PET-OMat-S (machine-learned potential) predicts that BeZn4S3Te2 (R3m) has a B0 of 57 GPa.
DFT-HSE06 predicts that copper on the aluminum site in L12 Ni3Al (on 1 of 8 sublattice sites) has a density of electronic states g(E) within roughly 0.4 eV on either side of the Fermi level of 0.265 states/eV per atom, an electron spin polarization in an energy window around EF of -18.76 %, a total spin magnetic moment of the cell of 9.947 μB and a largest atomic spin magnetic moment of 0.549 μB.
DFT (LDA) gives a neutral As-on-Al antisite (site 1 of 5) in GaAl5As5Sb (P3m1) (48-atom cell, from the pure elements) (remark: doubtful: it includes the strain energy of another functional's geometry) an E_form of 2.12 eV.
DFT-PBEsol gives Sc2Co6B (Fm-3m) a density of electronic states g(E) within roughly 0.4 eV on either side of the Fermi level of 1.263 states/eV per atom.
DFT-PBEsol gives silicon on the phosphorus site in a sheet of GeP (on 1 of 24 sublattice sites) (remark: doubtful: a missing or small moment may come from starting with too little spin, or none) a ΔE_sub of 1.44 eV.
DFT-PBEsol predicts that Ti substituting for Ca in Sr5Ca (Pmmn) (1 in 4) (remark: doubtful) has a total spin magnetic moment of the cell of 8.014 μB.
TPSS gives Mg3Ag2Al7 (R-3m) a density of electronic states g(E) within roughly 0.4 eV on either side of the Fermi level of 0.343 states/eV per atom.
DFT-r2SCAN gives Sr2Mg3CdSb2Bi2 (Cm) a volumetric mass density of 5.425 g/cm3, a mean NN distance of 3.004 Å, an a-axis lattice constant of 17.89 Å, a unit cell dimension b of 4.773 Å, a c-axis lattice parameter of 8.262 Å and an angle between the a and c axes of the conventional cell of 117.5 degrees.